transition-state theory on rev-vdW-DF2//r2SCAN+rVV10 gives the reaction [C4H9S]* + Hf(OiPr)4 → OiPr* + [C4H9S]Hf(OiPr)3 (Hf(OiPr)4 = tetraisopropoxohafnium) at a full inhibitor layer of butanethiol (bound by BuSH → C4H9S* + ½ H2; 6.1 per nm²) on clean W(110) surface (A = 1.48 nm², P = 10 Pa) (remark: not checked against measurements; a surface atom is drawn up, over an unknown barrier; an inhibitor lifts off the surface, over an unknown barrier; from a constrained structure, not a true saddle; with estimated vibrations) a base-10 logarithm of the unimolecular rate constant from the adsorbed state in s⁻¹ at 250 °C of -84.5.
transition-state theory on HSE06-D3(BJ)//r2SCAN+rVV10 gives the reaction O-H* + MoO2Cl2 → O-MoO2Cl* + HCl at a full inhibitor layer of aniline (bound by aniline + NH2* → C6H6N* + NH3; 3.8 per nm²), less one molecule per cell, on amino-functionalized HfO2(001) (monoclinic phase, μ-NH2 coverage 3.8/nm², μ-OH coverage 3.8/nm²) (A = 1.06 nm², P = 10 Pa) (remark: not checked against measurements; from a constrained structure, not a true saddle; the slab has a lower form; the true top may be higher; with estimated vibrations) a base-10 logarithm of the unimolecular rate constant from the adsorbed state in s⁻¹ at 400 °C of 1.8.
transition-state theory on rev-vdW-DF2//r2SCAN+rVV10 predicts that the reaction Ru(acac)3 → Ru(acac)2* + acac* (Ru(acac)3 = tris(acetylacetonato)ruthenium) at a full inhibitor layer of butanethiol (bound by BuSH → C4H9S* + ½ H2; 5.7 per nm²) on clean Ru(0001) surface (A = 1.57 nm², P = 10 Pa) (remark: not checked against measurements; a surface atom is drawn up, over an unknown barrier; from a constrained structure, not a true saddle; with estimated vibrations) has a base-10 logarithm of the unimolecular rate constant from the adsorbed state in s⁻¹ at 250 °C of -57.5.
transition-state theory on rev-vdW-DF2//r2SCAN+rVV10 predicts that the reaction MoCl5 → MoCl4* + Cl* at a full inhibitor layer of butanethiol (bound by BuSH → C4H9S* + ½ H2; 6.5 per nm²), less one molecule per cell, on bare NiAl(110) surface (A = 0.92 nm², P = 10 Pa) (remark: not checked against measurements; each molecule is taken to wait as the bound ion; from a constrained structure, not a true saddle; the adsorbed precursor is ionized, so this holds only at about one per cell; the inhibitors move aside, over an unknown barrier; the reference layer relaxed to a lower form; the top may be a constrained point on the way into the layer; with estimated vibrations) has a base-10 logarithm of the unimolecular rate constant from the adsorbed state in s⁻¹ at 400 °C of -4.8.
transition-state theory on rev-vdW-DF2//r2SCAN+rVV10 predicts that the reaction O-H* + RuO4 → O-RuO3(OH)* on a-InGaZnO4 with an OH site density of 6.9 sites/nm² (A = 1.16 nm², P = 10 Pa) (remark: this method missed its lab check on sticking probabilities; one patch of a glass that a learned potential made; the slab has a lower form; with estimated vibrations) has a base-10 logarithm of the unimolecular rate constant from the adsorbed state in s⁻¹ at 250 °C of 2.7.
transition-state theory on rev-vdW-DF2//r2SCAN+rVV10 gives the reaction [C5H4N]* + HfCl4 → Cl* + [C5H4N]HfCl3* at a full inhibitor layer of pyridine (bound by pyridine → C5H4N* + ½ H2; 5.2 per nm²) on bare cubic TaN(100), distorted (A = 1.54 nm², P = 10 Pa) (remark: not checked against measurements; from a constrained structure, not a true saddle; its electronic state is in doubt; the ideal slab's distortion is peculiar to this cell; the reference layer relaxed to a lower form; with estimated vibrations) a base-10 logarithm of the unimolecular rate constant from the adsorbed state in s⁻¹ at 250 °C of -29.6.
transition-state theory on optB88-vdW//r2SCAN+rVV10 predicts that the reaction O-[C5H13O2Si]* + MoCl5 → O-MoCl4* + [C5H13O2Si]Cl* at a full inhibitor layer of trimethoxy(propyl)silane (bound by Si(nPr)(OMe)3 + H* → SiC5H13O2* + CH4O; 2.3 per nm²), less one molecule per cell, on hydroxylated monoclinic ZrO2(-111) with 4.5 bridging OH nm⁻² (A = 1.33 nm², P = 10 Pa) (remark: not checked against measurements; an unconfirmed saddle; other bonds change too; with estimated vibrations) has a base-10 logarithm of the unimolecular rate constant from the adsorbed state in s⁻¹ at 400 °C of 7.2.
transition-state theory on rev-vdW-DF2//r2SCAN+rVV10 gives the reaction Ge-H* + MoO2Cl2 → Ge-MoO2Cl* + HCl on dimerized (100) face of Si0.5Ge0.5 (2×1 reconstruction, every dimer atom singly H-terminated) (A = 1.22 nm², P = 10 Pa) (remark: this method missed its lab check on sticking probabilities; one random arrangement of the alloy; with estimated vibrations) a base-10 logarithm of the unimolecular rate constant from the adsorbed state in s⁻¹ at 250 °C of 3.2.